wurtzite AlN (P6<sub>3</sub>mc, hexagonal), C<sub>N</sub>–V<sub>Al</sub> pair, charge -1, spin 1/2, about Cs symmetry, nucleus: Al with 4 N at 1.86 to 1.89 Å, 1.89 Å from the atom with the most spin by PBEsol on HSE06 geometries (remark: this charge is never the stable one) => ²⁷Al C<sub>Q</sub> -4.12 MHz, local spin population from Voronoi analysis 0.004 electrons
alpha-Al<sub>2</sub>O<sub>3</sub>, Cl<sub>O</sub>–V<sub>Al</sub> pair, charge -1, spin 1/2, about C1 symmetry, nucleus: Al with 6 O at 1.76 to 2.08 Å, 1.95 Å from the atom with the most spin by DD-PBE0 on HSE06 geometries => ²⁷Al C<sub>Q</sub> -5.71 MHz, local spin population from Voronoi analysis -0.006 electrons